{"formula": "monoclinic C8H8N2O2", "sg": "C2/c", "case": "under 1.5 GPa", "xc": "rVV10", "lowest optical-branch frequency at the BZ center (negative for an imaginary mode) [cm⁻¹]": 80.88}
{"formula": "orthorhombic Rh3Cu2Ag2", "sg": "Amm2", "xc": "PET-OMat-S (machine-learned potential)", "Hill-averaged shear modulus GH [GPa]": 59.49, "modulus of elasticity (Hill average) [GPa]": 157.6, "highest zone-center phonon frequency of the computed cell [cm⁻¹]": 234.6, "ΔE relative to the Cmcm configuration [meV/atom]": -11.91, "Poisson's ratio (Voigt–Reuss–Hill average)": 0.325, "isotropic aggregate VP [km/s]": 4.646}